compound	symmetry	theory	result
Nb5CrMn6	Immm	r2SCAN	density 8.569 g/cm³; mean distance to the nearest neighbour 2.567 Å; lattice constant a 4.252 Å; lattice constant b 6.031 Å; lattice constant c 12.79 Å; mean distance from the Nb site to its 8 nearest neighbours 2.615 Å
Co5PtPdNi3	Amm2	PBEsol	density 11.25 g/cm³; mean distance to the nearest neighbour 2.476 Å; lattice constant a 3.641 Å; lattice constant b 3.545 Å; lattice constant c 17.67 Å; mean distance from the Co site to its 12 nearest neighbours 2.527 Å
ZrPdGe4	P2/m	PBEsol	density 7.475 g/cm³; mean distance to the nearest neighbour 2.587 Å; lattice constant a 5.067 Å; lattice constant b 3.042 Å; lattice constant c 7.040 Å; β of the conventional cell 91.77 °
BaSrHf2O6	P4/mmm	r2SCAN	density 7.963 g/cm³; mean distance to the nearest neighbour 2.237 Å; lattice constant a 5.848 Å; lattice constant c 4.133 Å; mean distance from the Hf site to its 6 nearest neighbours 2.067 Å